Calculated properties

LDA on r2SCAN+rVV10 geometries gives an isolated slab with 8 metal-atom layers built from bulk ferroelectric Pca21 HfO2 in the (011) orientation (polar axis ∥ c, 1 O removed and 1 NH put in instead at each surface of a 37 Å² cell) (remark: not checked against measurements; includes the effect of the field from its faces' net charge; it may have no barrier to the lower form; rough, as the bare film leaves this phase; only metastable) an energy change from the bare film (per O replaced by NH, taking up NH3 and giving off H2O, negative if favorable) of 1.761 eV.
PBEsol on r2SCAN+rVV10 geometries gives an isolated slab with 6 metal-atom layers built from bulk ferroelectric Pca21 Hf0.5Zr0.5O2 in the (001) orientation (polar axis c, Hf and Zr in alternate planes, in-plane lattice relaxed, with areas as cut, with 1 × (OH⁻ added on the positive face and H⁺ added on the negative face) per 26 Å² cell) (remark: not checked against measurements; rough, as the bare film leaves this phase) an energy change from the bare film (per pair of charges put on the faces, taking up H2O, negative if favorable) of 0.742 eV.
PBEsol on r2SCAN+rVV10 geometries predicts that a free-standing (011) film of 8 cation layers cut from polar orthorhombic (Pca21) ZrO2 (polar axis c, with 3 H2O taken up on each face and 1 × (H⁺ taken off on the positive face and H⁺ added on the negative face) per 38 Å² cell) (remark: not checked against measurements; rough, as the bare film leaves this phase) has an energy change from the bare film (per cell, taking up H2O, negative if favorable) of -6.705 eV.
r2SCAN+rVV10 gives a substrate-free ultrathin film of anatase-type TiO2 (parent space group I41/amd, (100) orientation, 8 cation layers) (2×1 slab model with a 72 Å² cross section, 2 NH3 added to each of its two faces) an energy change from the bare film (per NH3 taken up, negative if favorable) of -0.910 eV.
HSE06 on r2SCAN+rVV10 geometries gives an unsupported w-AlN(0001) film (P6_3mc, 2 cation layers) (2×2 slab model with a 33 Å² cross section, F⁻/H⁺ added to the positive/negative side, 3 per side) (remark: not checked against measurements; rough, as the bare film leaves this phase) an energy change from the bare film (per pair of charges put on the faces, taking up HF, negative if favorable) of -1.970 eV.